Q: What does r²SCAN give for H bound to the Nb vacancy in niobium nitride (space group P-6m2) (H next to 2 Nb and 4 N, including the vacancy's formation, H taken from H2 gas, removed Nb referred to the pure element) (remark: not checked against measurements)?
A: The energy of solution ΔE_sol (ZPE not included) is 3.65 eV and the ZPE-corrected solution energy is 3.77 eV.

Q: What does r²SCAN give for polar orthorhombic (Pca21) ZrO2 with Y on 6.25% of the cation sites and compensating vacancies on 1.56% of the O sites (stress-free, one quasi-random Zr30Y2O63 cell)?
A: The cell parameter a is 5.296 Å, the unit-cell dimension along the b axis is 5.088 Å and the c-axis length is 5.125 Å.

Task: estimate the r2SCAN+rVV10 result for the reaction aniline → aniline* (which only swaps a proton with the surface) on amorphous HfO₂ with 6.7 OH/nm² (1.19 nm² cell) (remark: not checked against measurements; one patch of a glass that a learned potential made; other bonds change too; the step only swaps a proton, and leaves the molecule whole).
Answer: final-state energy with products adsorbed, relative to reactants at infinite separation -1.37 eV

Q: What does r2SCAN-D4//ωB97X-D3(BJ) give for the product complex of the gas-phase ligand exchange MoOCl4 + Al(C2H5)3 → MoO(C2H5)Cl3 + Al(C2H5)2Cl (singlet) (remark: not checked against measurements)?
A: The ΔH(298 K) relative to separated reactants is -171.6 kJ mol⁻¹.

Q: What does ωB97M-V//r2SCAN+rVV10 give for the reaction H(g) + SiH3* → SiH2* + H2(g) (abstraction by a radical) at a surface Si atom on otherwise H-terminated 4H-SiC(11-20) (a neighbouring C bears H, 1.07 nm² cell) (remark: not checked against measurements)?
A: The reaction energy with both reactants and products at infinite separation is -0.69 eV.

Task: estimate the r2SCAN on HSE06 geometries result for a P–O defect pair (P_{Si}–Oᵢ) in alpha-quartz silica (charge 0, spin 1/2, about C2 symmetry, nucleus: Si with 4 O at 1.61 Å, 3.39 Å from the atom with the most spin).
Answer: N↑ − N↓ in the atom's Voronoi cell 0.000 electrons

Q: What does HSE06 on r2SCAN geometries give for an O atom (neighbours Ga at 1.85 Å (which has 4 O), Ga at 1.87 Å (4 O), In at 2.21 Å (5 O); 2.94 Å from the defect) at an O vacancy (charge 0; the missing O was bonded to 2 In and 1 Ga; nearest metals Ga at 1.8 Å, In at 1.8 Å, In at 2.7 Å, Ga at 2.9 Å and Zn at 3.3 Å) in low-density non-crystalline InGaZnO₄ (mass density 5.53 g/cm³) (remark: such values missed their lab check; a learned potential made the glass)?
A: The NQCC C_Q for ¹⁷O is 5.09 MHz and the η (EFG) is 0.68.

Q: What does HSE give for Ti replacing In in ordered In₀.₁₂₅Al₀.₈₇₅N (space group Cm) (an ordered alloy) (remark: a further charge may be stable; this method missed its lab check)?
A: The highest thermodynamically stable charge state is 1 e and the lowest thermodynamically stable charge state is 0.00 e.

Q: What does PBEsol + non-self-consistent spin-orbit coupling on rescaled r2SCAN geometries give for a freestanding 0.65 nm (11-20) film of palladium silicide (space group P-62m) (10 atomic layers, unlike faces with the top one Pd-terminated and cut 0.44 Å above the next Pd layer, 300 K, current along [0001]) (remark: not checked against measurements)?
A: The Sharvin conductance per unit width is 4.62 G₀/nm, the ballistic conductance per unit area is 0.556 ×10¹⁵ S/m², the area-normalized ballistic conductance relative to bulk is 1.17 and the conductivity relative to bulk at the same constant relaxation time is 0.866.

Q: What does r²SCAN give for an O atom (bonded to 3 In; 1.73 Å from the defect) at interstitial H (charge +1; as a hydroxyl; nearest metals Zn at 2.4 Å, In at 2.6 Å, Ga at 2.7 Å, In at 3.1 Å and In at 3.1 Å) in amorphous In-Ga-Zn oxide (In:Ga:Zn = 3:1:1) (remark: not checked against measurements; a learned potential made the glass; without the cell's charged background, about 0.2 eV higher per unit of positive charge; with the core hole its sign may differ)?
A: The initial-state oxygen 1s core-electron binding energy minus its mean value in the film without defects is 0.04 eV and the initial-state chemical shift of the O 1s XPS binding energy from the same atom's defect-free value is 0.14 eV.

Q: What does rev-vdW-DF2//r2SCAN+rVV10 give for the reaction SiH2Cl2 → SiH2Cl* + Cl* on amorphous Al2O3 with 7.2 OH per nm² (1.11 nm² cell) (remark: r2SCAN+rVV10 missed its lab check on barriers; includes a surface proton's move; one patch of a glass that a learned potential made; other bonds change too; the slab has a lower form)?
A: The activation energy from the adsorbed state is 0.53 eV.

Q: What does r²SCAN give for interstitial oxygen in amorphous indium gallium zinc oxide (In:Ga:Zn = 1:1:2) (at a site where it rests at charge 0 as a peroxide ion, with O bonded to Ga at 1.89 Å, Ga at 1.97 Å, and O bonded to Zn at 2.10 Å, In at 2.14 Å) (remark: a learned potential made the glass; not checked against measurements, and a related check on crystals missed; a single hole may be bound too weakly; one site in one model; includes a lasting rearrangement of the glass)?
A: The (-/2-) double acceptor level below the conduction band is 1.11 eV and the (-/2-) double acceptor level above the valence band is 0.29 eV.

Q: What does r2SCAN+rVV10//rev-vdW-DF2 give for Si-terminated Mo₅Si₃(110) with an adlayer of Cl atoms (1.01 nm² cell) (remark: not checked against measurements)?
A: The ΔE_f per adsorbate at 1.0 nm^-2 vs. Cl₂(g), mean is -2.64 eV, the ΔE_f per adsorbate at 2.0 nm^-2 vs. Cl₂(g), mean is -2.61 eV, the ΔE_f per adsorbate at 3.0 nm^-2 vs. Cl₂(g), mean is -2.58 eV, the ΔE_f per adsorbate at 5.0 nm^-2 vs. Cl₂(g), mean is -2.39 eV, the ΔE_f per adsorbate at 6.0 nm^-2 vs. Cl₂(g), mean is -2.32 eV and the ΔE_f per adsorbate at 7.0 nm^-2 vs. Cl₂(g), mean is -2.23 eV.

Task: estimate the HSE06-D3(BJ)//r2SCAN+rVV10 with a ωB97M-V cluster correction result for the reaction Si-H* + MoO2Cl2 → Si-MoO2Cl* + HCl (ligand exchange on a hydrogen-ended surface) on Si(110), with one H on each top Si atom (1.25 nm² cell) (remark: not checked against measurements).
Answer: activation barrier relative to the adsorbed state 1.87 eV, transition state energy with respect to the isolated reactants 1.43 eV, reverse activation energy from the adsorbed products 1.02 eV and overall kinetic barrier for reaction and desorption (largest cumulative climb between any state and a later one) 1.87 eV

Task: estimate the PBEsol on r2SCAN geometries result for Al on Zr's site (3.1 Å into the orthorhombic Hf0.5Zr0.5O2 from the electrode's outer plane that the polarization points towards; nearest its centre are Al at 0.0 Å, O at 1.8 Å and O at 1.8 Å) in a stack of orthorhombic Hf₀.₅Zr₀.₅O₂ film between (001)-oriented tungsten electrodes, with 6.0 extra oxygen atoms per square nanometer (remark: atoms' shifts narrowly missed their lab check; one small model of the interface; the stack has a lower, rebuilt form).
Answer: defect-induced initial-state O 1s binding-energy shift for one atom 1.8 Å from the defect center (3rd highest value among 3 site types at that distance) -1.11 eV, initial-state O 1s BE shift due to the defect for the atom with the 2nd highest of 3 distinct values 1.8 Å from its center -0.38 eV, initial-state O 1s binding-energy shift caused by the defect (mean over 2 atoms 1.8 Å from the defect's centre, the highest in value of 3 sorts there) 0.05 eV, initial-state O 1s binding energy shift due to the defect, for a single atom 2.3 Å from the defect centre -0.31 eV, initial-state O 1s binding energy shift due to the defect, for a single atom 2.8 Å from the defect centre -0.08 eV and initial-state O 1s binding energy shift due to the defect, for a single atom 2.9 Å from the defect centre 0.13 eV

Q: What does B2GP-PLYP-D3(BJ)//ωB97X-D3(BJ) give for dissociative electron attachment to gas-phase CBr yielding Br⁻ and C (remark: not checked against measurements)?
A: The minimum energy thermochemically required for the reaction at 0 K is 0.04 eV.

Q: What does r2SCAN + Boltzmann transport with a constant mean free path give for buckhornite (AuBiPb₂S₃Te₂) (r2SCAN structure, axes a < c < b) (remark: not checked against measurements; without dispersion, so weakly bound layers or chains may lie too far apart)?
A: The three-axis-averaged transverse orbital Δρ/ρ(0) at Bℓ = 100 T nm (ℓ the mean free path) is 1.5 %, the three-axis-averaged transverse orbital Δρ/ρ(0) at Bℓ = 1000 T nm (ℓ the mean free path) is 70 %, the orbital contribution to the longitudinal magnetoresistance at Bλ = 100 T nm, averaged over x, y and z is 0.30 % and the orbital contribution to the longitudinal magnetoresistance at Bλ = 1000 T nm, averaged over x, y and z is 3.3 %.

Task: estimate the ωB97M-V//ωB97X-D3(BJ) result for the gas-phase dissociation Fe(C4H6)(CO)2 → Fe(CO)2 + 1,3-C4H6 (ligand: butadiene) (remark: not checked against measurements; a ground state's spin is unsure).
Answer: ΔE_diss(0 K) 1.94 eV

Task: estimate the r2SCAN+rVV10 result for a surface Mo atom (bonded to 10 Mo, and to 2 C of the adsorbate; level with the adsorbate-free surface's top heavy atom; one of 2 alike) beside reacted C2H4 (split into C2H2 (on Mo) and 2 × H (on Mo)) on clean (110) surface of molybdenum (coverage 0.89 per nm²) (remark: other products may be lower).
Answer: shortest Mo–Mo bond length 2.58 Å, maximum bond distance r_max(Mo–Mo) 3.19 Å, closest Mo–C contact distance to the adsorbate 2.19 Å and longest Mo–C(ads) bond length 2.23 Å

Q: What does DLPNO-CCSD(T)/CBS//B3LYP-D4 plus ωB97M-V/SMD solvation with no outer waters and a literature proton hydration energy give for the deprotonation of [Al(HSO₄)(H₂O)₅]²⁺ in water to give [Al(SO₄)(H₂O)₅]⁺ and H⁺ (ligand, in any protonation state: sulfate) (remark: the same calculation in ωB97M-V/SMD missed its lab check; the method's mean absolute error on like measurements is 4.4 log units)?
A: The −log K_a at 25 °C is -7.8.

Task: estimate the r2SCAN with HSE06 band edges + a polaron self-interaction correction result for As replacing S in zinc blende ZnS (space group F-43m) (in the growth that favours it most, with chemical potentials relative to the elements of -0.22 eV for As and -1.75 eV for S) (remark: not checked against measurements).
Answer: defect formation energy at the valence band maximum (q = 0) 1.25 eV

Task: estimate the RPBE ΔSCF on r2SCAN+rVV10 geometries result for a C atom (in C2H6N; bonded to 3 H and N; one of 2 alike) of reacted ZrCp(NMe2)3 (split into C9H17N2Zr (on Ir) and C2H6N (on Ir)) on clean (111) surface of iridium (coverage 0.98 per nm²) (remark: not checked against measurements; other products may be lower).
Answer: C 1s binding energy shift relative to C bonded to 3 H and N in gas-phase CpZr(NMe2)3, with the work function of the adsorbate-free surface added -0.17 eV

Q: What does optB86b-vdW on r2SCAN geometries give for Na replacing Al in nickel monoaluminide (space group Pm-3m) (rich limits set by the pure elements or spontaneous vacancies, ignoring other compounds) (remark: not checked against measurements)?
A: The heat of solution of bulk sodium at the Ni-rich limit is 1.50 eV and the heat of solution of bulk sodium at the Al-rich limit is 2.56 eV.

Q: What does r²SCAN give for an O atom (bonded to 1 In and 2 Ga; 3.38 Å from the defect) at interstitial H (charge +1; as a hydroxyl; nearest metals Ga at 2.5 Å, Zn at 2.7 Å, In at 2.8 Å, Ga at 3.4 Å and Ga at 3.4 Å) in a-InGaZnO (In:Ga:Zn = 1:3:2) (remark: such values missed their lab check; a learned potential made the glass)?
A: The NQCC C_Q for ¹⁷O is 5.69 MHz and the η (EFG) is 0.43.